DFT results

## vanadium monoxide (Cmcm)
r2SCAN+U results
largest atomic moment: 2.15 μB
magnetisation: 0.00 T
lead of parallel spins over the best other order: -423 meV per magnetic atom

## NiTcO3 (R-3)
HSE06 results
largest atomic moment: 1.67 μB
magnetisation: 0.00 T
lead of parallel spins over the best other order: -141 meV per magnetic atom

## ZrRuO4 (I41md)
r²SCAN results
largest atomic moment: 1.05 μB
magnetisation: 0.00 T
lead of parallel spins over the best other order: -92 meV per magnetic atom

## Fe5Ga (Cmmm)
r²SCAN results
largest atomic moment: 2.82 μB
magnetisation: 2.11 T
size of the spin polarisation at Fermi level: 34 %
lead of parallel spins over the best other order: 82 meV per magnetic atom

## SrMn2Ge (I4/mmm)
r²SCAN results
largest atomic moment: 4.04 μB
magnetisation: 0.27 T
size of the spin polarisation at Fermi level: 10 %

## MnTiIrO6 (P-31m)
r2SCAN+U results
largest atomic moment: 2.78 μB
magnetisation: 0.00 T
size of the spin polarisation at Fermi level: 0.00 %
lead of parallel spins over the best other order: -9 meV per magnetic atom

## Mn6Pd5Al7 (P-62m)
r²SCAN results
remark: the magnetic order is undecided
largest atomic moment: 3.91 μB
magnetisation: 1.02 T
size of the spin polarisation at Fermi level: 29 %
lead of parallel spins over the best other order: 0.0 meV per magnetic atom

## Lu2MoO5 (P-1)
r²SCAN results
largest atomic moment: 0.27 μB
magnetisation: 0.02 T
lead of parallel spins over the best other order: -2 meV per magnetic atom

## BaV3NS4 (C2/m)
r²SCAN results
largest atomic moment: 1.55 μB
magnetisation: 0.00 T
size of the spin polarisation at Fermi level: 0.00 %
lead of parallel spins over the best other order: -29 meV per magnetic atom

## Lu2MnO4 (P21/c)
r2SCAN+U results
largest atomic moment: 4.17 μB
magnetisation: 0.00 T
lead of parallel spins over the best other order: -35.2 meV per magnetic atom

## MgMn2Rh2P4 (P21/m)
r2SCAN+rVV10 results
largest atomic moment: 3.56 μB
magnetisation: 0.00 T
size of the spin polarisation at Fermi level: 0.00 %
lead of parallel spins over the best other order: -80 meV per magnetic atom

## Fe6C (P-3m1)
r²SCAN results
largest atomic moment: 2.57 μB
magnetisation: 2.33 T
size of the spin polarisation at Fermi level: 49 %
lead of parallel spins over the best other order: 91 meV per magnetic atom